First-principles data

formula  space group  case  theory  remark  total-energy difference E − E(ordered Pmm2) [meV/atom]
zinc mercury selenide Zn3HgSe4  #25  Pm ordered phase  PBEsol  -  0.000
nickel tin antimonide Ni4Sn3Sb  #15  -  LDA  doubtful: it includes the strain energy of another functional's geometry  -1.557